First-principles data

We ran r²SCAN on HSE06 geometries on the vacancy–N complex (v(Ge)–N(Ge)) in Ge (germanium) (at the measured lattice, charge -2, spin 1/2, about Cs symmetry, nucleus: Ge with 4 Ge at 2.46 to 2.50 Å, 4.44 Å from the atom with the most spin, mean of 2 alike) (remark: probably depends on the cell's size; sensitive to the k-mesh; the isotropic part lacks core polarization) and found that its ⁷³Ge Fermi contact hyperfine interaction is -8.69 MHz and its anisotropic ⁷³Ge hyperfine coupling constant b (A∥ = a + 2b) is -0.95 MHz.